Simulation summary

| crystal | symmetry | functional | result |
|---|---|---|---|
| MnNiSi2 | Cm | DFT-r2SCAN | maximum sphere-projected spin moment 1.12 Bohr magnetons |
| triclinic CaNi2O4 | P-1 | r2SCAN+U | maximum sphere-projected spin moment 0.97 Bohr magnetons |
| monoclinic Sr2Cu(SeO3)2Cl2 | P2_1/c | r2SCAN+U | maximum sphere-projected spin moment 0.73 Bohr magnetons; energy difference E_non-AM − E_AM between the most stable non-altermagnetic and altermagnetic orders -7.5 meV per magnetic atom |
| orthorhombic MnFe6Al5 | Cmmm | DFT-r2SCAN | maximum sphere-projected spin moment 3.16 Bohr magnetons |